## isolated neutral He–Bi diatomic system, pair energy minus the sum of the isolated-atom energies, lowest state found
scalar-relativistic Hartree-Fock results
remark: not checked against measurements
pair interaction energy at an interatomic distance of 0.35 Å: 781.2 eV
pair interaction energy at an interatomic distance of 0.4 Å: 555.6 eV
pair interaction energy at an interatomic distance of 0.45 Å: 404.7 eV
pair interaction energy at an interatomic distance of 0.5 Å: 301.6 eV

## isolated neutral Li–Sb diatomic system, pair energy minus the sum of the isolated-atom energies, lowest state found
scalar-relativistic PBE0 results
remark: not checked against measurements
pair interaction energy at an interatomic distance of 0.1 Å: 10193.8 eV
pair interaction energy at an interatomic distance of 0.125 Å: 7035.1 eV
pair interaction energy at an interatomic distance of 0.15 Å: 5132.3 eV
pair interaction energy at an interatomic distance of 0.2 Å: 3057.7 eV
pair interaction energy at an interatomic distance of 0.25 Å: 1958.9 eV
pair interaction energy at an interatomic distance of 0.3 Å: 1299.9 eV

## isolated neutral He–Br diatomic system, pair energy minus the sum of the isolated-atom energies, lowest state found
scalar-relativistic MP2 results
remark: not checked against measurements
pair interaction energy at an interatomic distance of 1.3 Å: 6.056 eV
pair interaction energy at an interatomic distance of 1.4 Å: 4.326 eV
pair interaction energy at an interatomic distance of 1.5 Å: 3.093 eV
pair interaction energy at an interatomic distance of 1.6 Å: 2.208 eV
pair interaction energy at an interatomic distance of 1.8 Å: 1.115 eV
pair interaction energy at an interatomic distance of 2 Å: 0.549 eV

## an isolated pair of neutral Rb and Xe atoms, lowest electronic state found, relative to the separate atoms
scalar-relativistic ωB97M-V results
remark: not checked against measurements
pair interaction energy at an interatomic distance of 1.3 Å: 96.63 eV
pair interaction energy at an interatomic distance of 1.4 Å: 70.67 eV
pair interaction energy at an interatomic distance of 1.5 Å: 52.58 eV
pair interaction energy at an interatomic distance of 1.6 Å: 39.13 eV
pair interaction energy at an interatomic distance of 1.8 Å: 21.99 eV
pair interaction energy at an interatomic distance of 2 Å: 12.30 eV

## isolated neutral Sc–Sr diatomic system, pair energy minus the sum of the isolated-atom energies, lowest state found
scalar-relativistic ωB97M-V results
remark: not checked against measurements
pair interaction energy at an interatomic distance of 0.25 Å: 8540.7 eV
pair interaction energy at an interatomic distance of 0.3 Å: 5616.7 eV
pair interaction energy at an interatomic distance of 0.35 Å: 3916.4 eV
pair interaction energy at an interatomic distance of 0.4 Å: 2703.7 eV
pair interaction energy at an interatomic distance of 0.45 Å: 1914.4 eV
pair interaction energy at an interatomic distance of 0.5 Å: 1402.1 eV

## an isolated pair of neutral C and Ar atoms, lowest electronic state found, relative to the separate atoms
scalar-relativistic MP2 results
remark: not checked against measurements
pair interaction energy at an interatomic distance of 0.8 Å: 74.56 eV
pair interaction energy at an interatomic distance of 0.9 Å: 44.53 eV
pair interaction energy at an interatomic distance of 1 Å: 26.74 eV
pair interaction energy at an interatomic distance of 1.1 Å: 16.30 eV
pair interaction energy at an interatomic distance of 1.2 Å: 10.17 eV
pair interaction energy at an interatomic distance of 1.3 Å: 6.527 eV

## isolated neutral Co–Ta diatomic system, pair energy minus the sum of the isolated-atom energies, lowest state found
scalar-relativistic LDA results
remark: not checked against measurements; lacks spin-orbit coupling, which matters here
pair interaction energy at an interatomic distance of 1.6 Å: -2.260 eV
pair interaction energy at an interatomic distance of 1.8 Å: -5.109 eV
pair interaction energy at an interatomic distance of 2 Å: -5.406 eV

## isolated neutral Xe–Re diatomic system, pair energy minus the sum of the isolated-atom energies, lowest state found
scalar-relativistic LDA results
remark: not checked against measurements
pair interaction energy at an interatomic distance of 0.9 Å: 501.8 eV
pair interaction energy at an interatomic distance of 1 Å: 320.6 eV
pair interaction energy at an interatomic distance of 1.1 Å: 208.2 eV

## isolated neutral As–La diatomic system, pair energy minus the sum of the isolated-atom energies, lowest state found
scalar-relativistic CCSD(T) results
remark: not checked against measurements
pair interaction energy at an interatomic distance of 1.5 Å: 29.74 eV
pair interaction energy at an interatomic distance of 1.6 Å: 18.92 eV
pair interaction energy at an interatomic distance of 1.8 Å: 6.393 eV
pair interaction energy at an interatomic distance of 2 Å: 0.502 eV
pair interaction energy at an interatomic distance of 2.2 Å: -2.122 eV

## an isolated pair of neutral Ca and Mn atoms, lowest electronic state found, relative to the separate atoms
scalar-relativistic ωB97M-V results
remark: not checked against measurements
pair interaction energy at an interatomic distance of 0.2 Å: 9480.6 eV
pair interaction energy at an interatomic distance of 0.25 Å: 5916.6 eV
pair interaction energy at an interatomic distance of 0.3 Å: 3839.4 eV
pair interaction energy at an interatomic distance of 0.35 Å: 2571.8 eV
pair interaction energy at an interatomic distance of 0.4 Å: 1789.0 eV
pair interaction energy at an interatomic distance of 0.45 Å: 1292.8 eV

## an isolated pair of neutral Zr and Cd atoms, lowest electronic state found, relative to the separate atoms
scalar-relativistic LDA results
remark: not checked against measurements
pair interaction energy at an interatomic distance of 1.3 Å: 59.45 eV
pair interaction energy at an interatomic distance of 1.4 Å: 39.90 eV
pair interaction energy at an interatomic distance of 1.5 Å: 26.97 eV
pair interaction energy at an interatomic distance of 1.6 Å: 18.20 eV
pair interaction energy at an interatomic distance of 1.8 Å: 8.005 eV
pair interaction energy at an interatomic distance of 2 Å: 3.119 eV

## an isolated pair of neutral Ag and Bi atoms, lowest electronic state found, relative to the separate atoms
scalar-relativistic LDA results
remark: not checked against measurements
pair interaction energy at an interatomic distance of 0.4 Å: 8561.4 eV
pair interaction energy at an interatomic distance of 0.45 Å: 5991.6 eV
pair interaction energy at an interatomic distance of 0.5 Å: 4339.0 eV
pair interaction energy at an interatomic distance of 0.6 Å: 2441.7 eV
pair interaction energy at an interatomic distance of 0.7 Å: 1415.1 eV
pair interaction energy at an interatomic distance of 0.8 Å: 841.1 eV

## an isolated pair of neutral Ba and Bi atoms, lowest electronic state found, relative to the separate atoms
scalar-relativistic r2SCAN results
remark: not checked against measurements; lacks spin-orbit coupling, which matters here
pair interaction energy at an interatomic distance of 2 Å: 9.740 eV
pair interaction energy at an interatomic distance of 2.2 Å: 3.652 eV
pair interaction energy at an interatomic distance of 2.4 Å: 0.583 eV
pair interaction energy at an interatomic distance of 2.6 Å: -0.837 eV
pair interaction energy at an interatomic distance of 2.8 Å: -1.353 eV

## an isolated pair of neutral Cu and Lu atoms, lowest electronic state found, relative to the separate atoms
scalar-relativistic r2SCAN results
remark: not checked against measurements
pair interaction energy at an interatomic distance of 0.8 Å: 396.2 eV
pair interaction energy at an interatomic distance of 0.9 Å: 230.3 eV
pair interaction energy at an interatomic distance of 1 Å: 138.3 eV
pair interaction energy at an interatomic distance of 1.1 Å: 84.27 eV
pair interaction energy at an interatomic distance of 1.2 Å: 51.51 eV
pair interaction energy at an interatomic distance of 1.3 Å: 31.42 eV

## isolated neutral Kr–In diatomic system, pair energy minus the sum of the isolated-atom energies, lowest state found
scalar-relativistic PBE0 results
remark: not checked against measurements
pair interaction energy at an interatomic distance of 1.3 Å: 63.56 eV
pair interaction energy at an interatomic distance of 1.4 Å: 44.08 eV
pair interaction energy at an interatomic distance of 1.5 Å: 30.79 eV
pair interaction energy at an interatomic distance of 1.6 Å: 21.60 eV
pair interaction energy at an interatomic distance of 1.8 Å: 10.77 eV
pair interaction energy at an interatomic distance of 2 Å: 5.464 eV

## an isolated pair of neutral Be and Hg atoms, lowest electronic state found, relative to the separate atoms
scalar-relativistic r2SCAN results
remark: not checked against measurements
pair interaction energy at an interatomic distance of 1.6 Å: 4.350 eV
pair interaction energy at an interatomic distance of 1.8 Å: 1.842 eV
pair interaction energy at an interatomic distance of 2 Å: 0.664 eV
pair interaction energy at an interatomic distance of 2.2 Å: 0.134 eV
pair interaction energy at an interatomic distance of 2.4 Å: -0.082 eV
pair interaction energy at an interatomic distance of 2.6 Å: -0.153 eV